non-crystalline In–Ga–Zn oxide with [In]:[Ga]:[Zn] = 5:1:6, In atom (with a share of the trapped electrons; neighbours O at 2.16, 2.23 and 2.25 Å; nearest metal Zn at 2.83 Å; 2.78 Å from the defect) at interstitial H (charge -1; as a hydroxyl; nearest metals Zn at 2.4 Å, Ga at 2.5 Å, Zn at 2.6 Å, In at 2.8 Å and In at 3.0 Å) by DFT (r2SCAN) (remark: a learned potential made the glass; it may ionize in a larger cell; metals trap two of the electrons, and in HSE06 such forms are almost never as stable as charge +1) → Δns in the atomic sphere relative to the same atom without the defect 0.22
amorphous In-Ga-Zn oxide (In:Ga:Zn = 1:3:2), Ga atom (with a share of the trapped electrons; neighbours O at 1.88, 1.91 and 1.91 Å; nearest metal In at 2.60 Å; 4.47 Å from the defect) at interstitial H (charge -1; as a hydroxyl; nearest metals Zn at 2.4 Å, In at 2.7 Å, Ga at 2.7 Å, Zn at 2.7 Å and In at 2.8 Å) by DFT (r2SCAN) (remark: a learned potential made the glass; metals trap two of the electrons, and in HSE06 such forms are almost never as stable as charge +1; includes a lasting rearrangement of the glass) → Δns in the atomic sphere relative to the same atom without the defect 0.11
non-crystalline In–Ga–Zn oxide with [In]:[Ga]:[Zn] = 10:1:1, In atom (with a share of the trapped electrons; neighbours O at 2.16, 2.18 and 2.22 Å; nearest metal In at 2.90 Å; 2.62 Å from the defect) at interstitial H (charge -1; as a hydroxyl; nearest metals In at 2.4 Å, In at 2.5 Å, In at 2.5 Å, In at 2.6 Å and In at 3.1 Å) by DFT (r2SCAN) (remark: a learned potential made the glass; it may ionize in a larger cell; metals trap two of the electrons, and in HSE06 such forms are almost never as stable as charge +1; includes a lasting rearrangement of the glass) → Δns in the atomic sphere relative to the same atom without the defect 0.23
InGaZnO₄ (amorphous, quench rate = 270 K/ps), Zn atom (with a share of the trapped electrons; neighbours O at 1.93, 2.02 and 2.24 Å; nearest metal Zn at 2.42 Å; 3.48 Å from the defect) at interstitial H (charge -1; as a hydroxyl; nearest metals In at 2.7 Å, In at 2.8 Å, Ga at 3.2 Å, In at 3.5 Å and Zn at 3.5 Å) by DFT (r2SCAN) (remark: a learned potential made the glass; it may ionize in a larger cell; metals trap two of the electrons, and in HSE06 such forms are almost never as stable as charge +1) → Δns in the atomic sphere relative to the same atom without the defect 0.09
non-crystalline In–Ga–Zn oxide with [In]:[Ga]:[Zn] = 3:1:1, Ga atom (with a share of the trapped electrons; neighbours O at 1.92, 1.93 and 1.99 Å; nearest metal In at 2.96 Å; 1.58 Å from the defect) at an O vacancy (charge 0; the missing O was bonded to 2 In and 1 Ga; nearest metals Ga at 1.6 Å, In at 1.9 Å, In at 2.6 Å, In at 3.5 Å and In at 3.7 Å) by DFT (r2SCAN) (remark: a learned potential made the glass; it may ionize in a larger cell) → Δns in the atomic sphere relative to the same atom without the defect 0.13
amorphous In-Ga-Zn oxide (In:Ga:Zn = 1:2:1), In atom (with a share of the trapped electrons; neighbours O at 2.14, 2.17, 2.28, 2.37 and 2.40 Å; nearest metal In at 2.81 Å; 2.97 Å from the defect) at interstitial H (charge -1; as a hydroxyl; nearest metals Zn at 2.3 Å, Zn at 2.4 Å, Ga at 2.5 Å, In at 2.7 Å and In at 3.0 Å) by DFT (r2SCAN) (remark: a learned potential made the glass; metals trap two of the electrons, and in HSE06 such forms are almost never as stable as charge +1) → Δns in the atomic sphere relative to the same atom without the defect 0.08
amorphous Ga-Zn oxide (Ga:Zn = 5:1), Ga atom (with a share of the trapped electrons; neighbours O at 1.87, 1.91 and 1.97 Å; nearest metal Ga at 2.43 Å; 1.85 Å from the defect) at an O vacancy holding one H (charge -1; as H on metal; the missing O was bonded to 3 Ga; nearest metals Ga at 1.6 Å, Ga at 1.8 Å, Ga at 2.1 Å, Ga at 3.4 Å and Ga at 3.4 Å) by DFT (r2SCAN) (remark: a learned potential made the glass; metals trap two of the electrons, and in HSE06 such forms are almost never as stable as charge +1) → Δns in the atomic sphere relative to the same atom without the defect 0.14
non-crystalline In–Ga–Zn oxide with [In]:[Ga]:[Zn] = 2:1:3, In atom (with a share of the trapped electrons; neighbours O at 2.15, 2.31, 2.35 and 2.40 Å; nearest metal Zn at 2.76 Å; 4.5 Å from the defect) at interstitial H (charge -1; as a hydroxyl; nearest metals Zn at 2.4 Å, Zn at 2.6 Å, In at 2.7 Å, In at 2.7 Å and Zn at 2.8 Å) by DFT (r2SCAN) (remark: a learned potential made the glass; it may ionize in a larger cell; metals trap two of the electrons, and in HSE06 such forms are almost never as stable as charge +1; includes a lasting rearrangement of the glass) → Δns in the atomic sphere relative to the same atom without the defect 0.21